Q: What does PBEsol ΔSCF on r2SCAN+rVV10 geometries give for a C atom (in C12H33N4Zr; bonded to 3 H and C; C-C 1.51 Å) of reacted Zr(NEtMe)4 (turned into C12H33N4Zr (with H from the slab, on O)) on hydroxylated α-quartz SiO₂(0001) (9.7 geminal OH/nm²) (at a coverage of 0.70/nm²) (remark: its lab check passed, but had no case like this; other products may be lower)?
A: The core-level C 1s binding energy (from the vacuum level of the adsorbate-free surface, calibrated to one measured line) is 290.63 eV.